## Cr5Ge3C (space group #193)
PET-OMat-S (machine-learned potential) results
remark: without LO-TO splitting
top optical phonon: 685 cm⁻¹

## NpPd2Si2 (space group #139), +2.4% biaxial strain in the (110) plane
r2SCAN results
remark: not the ground state; doubtful: the result may have an error that comes from the set-up or the analysis
largest spin moment on one atom: 3.668 μB

## MnFe2PtPd2 (space group #99)
HSE06 results
net moment: 0.0 μB per atom

## ZnHg4SeTe4 (space group #44)
r2SCAN results
energy of formation: -0.3 eV per atom

## CaGa2Te4 (space group Cccm)
PET-OMat-S (machine-learned potential) results
energy of formation: -0.7 eV per atom

## TiCoGe (space group #189)
LDA results
density of states within about 0.2 eV of the Fermi level: 0.838 states/eV per atom
largest spin moment on one atom: 0.000 μB

## RbTlSc2Se4 (space group #187)
GAM results
bulk modulus: 37 GPa

## Au6In2SnSb (space group #187)
r2SCAN-L results
remark: doubtful: it includes the strain energy of another functional's geometry
energy of formation: 0.0 eV per atom